Calculated properties

compound	space group	system	functional	remark	result
otherwise H-covered 2×1 Ge(001) under an in-plane strain of −3.0%	-	reaction Cl* + H* → HCl(g) (recombinative desorption) with one atom from each of two neighbouring top atoms that aren't dimerised (GeH-Cl and GeH-H), 2.41 nm² cell	HSE06-D3(BJ)//r2SCAN+rVV10 with a ωB97M-V cluster correction	not checked against measurements	reaction energy (to the separated products) 0.55 eV; reaction energy (to the adsorbed products, before desorption) 0.40 eV; desorption energy of the gaseous product 0.15 eV
reaction cyclo[CH2CH2CH2CHCH]* → cyclo[CH2CH2CHCHCH]* + H* on Al-terminated γ-TiAl(110)	-	-	harmonic transition-state theory on r2SCAN+rVV10//rev-vdW-DF2	the same calculation in rev-vdW-DF2 missed its lab check on barriers; the slab's lower magnetic state isn't used	log10 of the forward rate constant in s⁻¹ (200 °C) 0.7; log10 of the forward rate constant in s⁻¹ (300 °C) 2.7; log10 of the forward rate constant in s⁻¹ (400 °C) 4.1; log10 of the backward rate constant in s⁻¹ (300 °C, per site at unit coverages) 2.2; log10 of the reaction probability per collision from the gas (300 °C) -8.9
zinc-blende Si0.5Ge0.5	F-43m	copper incorporated on the silicon sublattice (Cu(Si)), an ordered alloy, in its lowest form at each charge	DFT (r2SCAN)	the spin is unsure; not checked against measurements	transition level above valence band (0/-1) 0.18 eV; pressure coefficient of the transition level's height above the valence band (0/-1) -6 meV/GPa; pressure coefficient of the transition level's depth below the conduction band (0/-1) -11 meV/GPa
a-Al2O3 (7.2 OH/nm²)	-	reaction OH* + aniline → NHPh* + H2O, 1.11 nm² cell, gas at 10 Pa	transition-state theory on optB88-vdW//r2SCAN+rVV10	not checked against measurements; one patch of a glass that a learned potential made; the slab has a lower form	Arrhenius activation energy of desorption of the gaseous product (250 °C) 0.50 eV; log10 of the rate constant of desorption of the gaseous product in s⁻¹ (250 °C) 10.9
Au-Al compound AuAl	P21/m	exchange of a host Au atom with a neighboring Au vacancy, 2.93 Å jump with fractional vector -0.38, -0.5, -0.01, from the 2e Au site whose nearest neighbor is Al at 2.59 Å to an equivalent one, cell with β = 92°	DFT (PBEsol)	not checked against measurements	energy barrier 0.82 eV
hydrogen interstitial close to the amorphous Al2O3/amorphous InGaZnO4 interface	-	4.5 Å into the amorphous InGaZnO4 from interface 1, bonded to 1 O at charge +1, bonded to 1 Ga at charge -1	DFT (r2SCAN)	one site in one model; shallow levels aren't counted; its depth differs with its charge	stable charge across the gap of amorphous InGaZnO4 1 e
diffusion of the Al vacancy along the coincidence interface of Al3Sc(111) with Ti-terminated TiN(111)	-	matched at 1:4 surface cells, rotated by 0°, TiN strained by -3.4% and -3.4%	DFT (PBEsol)	the same calculation in r2SCAN missed its lab check; an idealized interface	segregation energy from the same defect in bulk Al3Sc (negative if bound) 0.17 eV
MoOI2 adsorbed on Si-terminated hexagonal MoSi2(10-11)	-	-	optB88-vdW//rev-vdW-DF2	the same calculation in rev-vdW-DF2 missed its lab check	adsorption energy (negative if bound) -4.70 eV; formation energy (against Mo(s), HI(g), H2O(g) and H2(g)) -4.04 eV